Simulation summary

r2SCAN+rVV10 gives a surface Ru atom (bonded to 9 Ru, and to Cl of the adsorbate; level with the adsorbate-free surface's top heavy atom; one of 5 alike) beside the adsorbed product of the step SiCl4 → SiCl3* + Cl* on bare Ru(0001) (coverage 0.99 per nm²) (remark: the product may have lower forms) a min. Ru-Ru bond distance of 2.56 Å, a maximum Ru–Ru bond length of 2.74 Å and a d(Ru–Cl_ads) of 2.49 Å.